Simulation summary

* PbAc2Br8 [C2/m]: r2SCAN+rVV10 electron mass within layers 1.1 m_e, electron density of states mass 1.9 m_e, effective density of conduction states at 300 K 6.6e+19 per cm³, distance to the next conduction band 0.47 eV, hole mass 4.2 m_e, hole mass within layers 3.1 m_e
* CuV2F12 [P-1]: r2SCAN+rVV10 electron mass within layers 12 m_e, electron density of states mass 11 m_e, effective density of conduction states at 300 K 9.7e+20 per cm³, distance to the next conduction band of its spin 0.08 eV, distance to the conduction bottom of the other spin 0.15 eV, hole mass 36 m_e
* orthorhombic VOF3 [Pna2_1]: r2SCAN+rVV10 electron mass within layers 23 m_e, electron density of states mass 29 m_e, effective density of conduction states at 300 K 3.9e+21 per cm³, distance to the next conduction band 0.00 eV, hole mass 20 m_e, hole mass within layers 14 m_e
* In3HfF7 [Cm]: r2SCAN electron mass within layers 0.70 m_e, electron density of states mass 1.5 m_e, effective density of conduction states at 300 K 4.6e+19 per cm³, distance to the next conduction band 0.47 eV, hole mass 1.3 m_e, hole mass within layers 2.2 m_e
* monoclinic CdCaBr4 [C2/m]: r2SCAN+rVV10 electron mass within layers 0.34 m_e, electron density of states mass 0.38 m_e, effective density of conduction states at 300 K 5.9e+18 per cm³, distance to the next conduction band 1.82 eV, hole mass 2.3 m_e, hole mass within layers 5.1 m_e
* Mn2IrS6 [P-1]: r2SCAN+rVV10 electron mass within layers 1.3 m_e, electron density of states mass 3.0 m_e, effective density of conduction states at 300 K 1.3e+20 per cm³, distance to the next conduction band of its spin 0.17 eV, hole mass 0.53 m_e, hole mass within layers 0.35 m_e
* triclinic NbS2Br2 [P-1]: r2SCAN+rVV10 electron mass within layers 1.0 m_e, electron density of states mass 2.9 m_e, effective density of conduction states at 300 K 1.3e+20 per cm³, distance to the next conduction band 0.44 eV, hole mass 2.9 m_e, hole mass within layers 4.9 m_e
* monoclinic MoO2Br2 [Cc]: r2SCAN+rVV10 electron mass within layers 0.71 m_e, electron density of states mass 2.7 m_e, effective density of conduction states at 300 K 1.1e+20 per cm³, distance to the next conduction band 0.09 eV, hole mass 1.5 m_e, hole mass within layers 1.4 m_e